DFT results

PNO2F6 (C2/m) (biaxially strained by -1% in the (001) plane) was studied in rev-vdW-DF2, where its E_strain equals 0.850 meV per atom and its average in-plane stress (tensile positive) equals -0.404 GPa.